Ge₄La₂MnZn₃ (P-4m2, tetragonal)
functional: r2SCAN
mean Bader basin volume (La): 22.9 Å³
mean Bader basin volume (Mn): 15.2 Å³
mean Bader basin volume (Zn): 15.5 Å³
mean Bader basin volume (Ge): 22.8 Å³

InPt₃Si₄Sr₂ (P-4m2, tetragonal)
functional: r2SCAN
unscreened plasma energy of free electrons: 4.95 eV
least unscreened plasma energy over polarisations: 3.72 eV
lowest plasmon: 15.31 eV
plasmonic quality −ε1/ε2 at 633 nm: 0.44
sunlight absorbed by an opaque piece: 42 %
daylight through a 10 nm film: 40 %

C₆H₈N₆O₄ (P-1, triclinic)
functional: r2SCAN + spin-orbit coupling
valence spin splitting: 0.00 meV
valence spin splitting coefficient α: 0.00 eV Å
conduction spin splitting: 0.00 meV
conduction spin splitting coefficient α: 0.00 eV Å

I₆MgSbTl (P312, trigonal)
functional: r2SCAN+rVV10
electrons per atom (filled shells, I 5p): 5.4
band centre from the valence band top (filled shells, I 5p): -1.74 eV

DyFO₄S (Pnma, orthorhombic)
functional: r2SCAN
electron mass (along c): 0.96 m_e
electron mass (along a): 1.3 m_e
electron mass (along b): 2.5 m_e

Hf2TaSn (P4/mmm)
functional: r2SCAN
states at the Fermi level per eV per atom of its element (Hf 5d): 0.57
states at the Fermi level per eV per atom of its element (Ta 5d): 0.76
states at the Fermi level per eV per atom of its element (Sn 5s): 0.015
states at the Fermi level per eV per atom of its element (Sn 5p): 0.19

Cu5Au6Sb (P2/m)
functional: r2SCAN
field gradient Vzz (Sb): -6.04 ×10²¹ V/m²
field gradient's asymmetry (Sb): 0.73
quadrupole coupling size (Sb): 79.3 MHz
highest NQR line (Sb): 21.9 MHz

Cl₆Fe₂Mn (Ibam, orthorhombic)
functional: r2SCAN+U+rVV10
field gradient Vzz (Mn): 0.26 ×10²¹ V/m²
field gradient's asymmetry (Mn): 0.74
quadrupole coupling size (Mn): 2.06 MHz
highest NQR line (Mn): 0.569 MHz
field gradient Vzz (Fe): 12.0 ×10²¹ V/m²
field gradient's asymmetry (Fe): 0.02

GaMn₂Zn₅ (Pbam, orthorhombic)
functional: r2SCAN
magnetic moment: 0.00 μB per atom

Sc2Pd2Si3 (Cmcm)
functional: r2SCAN
reflectance (450 nm): 46 %
reflectance (550 nm): 50 %
reflectance (633 nm): 51 %
reflectance (650 nm): 51 %

C₄H₁₀NO₅P (P-1, triclinic)
functional: r2SCAN+rVV10
distance to the next valence band: 0.00 eV

Mg₆PtSn₂ (Immm, orthorhombic)
functional: r2SCAN
width of hyperbolic range: 0.00 eV
mean interband ε2 from 800 to 2500 nm: 29

CeCl₄La₃O₄ (Pmm2, orthorhombic)
functional: HSE06
sizes of the largest moments within atomic spheres (Ce): 0.94 μB

La₄PSSb₂ (P2/m, monoclinic)
functional: r2SCAN+rVV10
mean Bader charge (La): 1.62 e
mean Bader charge (Sb): -1.60 e
mean Bader charge (P): -1.80 e
mean Bader charge (S): -1.47 e

Br₃ClTc (Cc, monoclinic)
functional: r2SCAN+rVV10
electron mass (at 5° from c): 6.2 m_e
electron mass (along b): 9.5 m_e
electron mass (at 5° from the normal to the bc plane): 16 m_e

C₁₃H₁₀BrNO₂ (P-1, triclinic)
functional: r2SCAN + spin-orbit coupling
valence spin splitting: 0.00 meV
valence spin splitting coefficient α: 0.00 eV Å
conduction spin splitting: 0.00 meV
conduction spin splitting coefficient α: 0.00 eV Å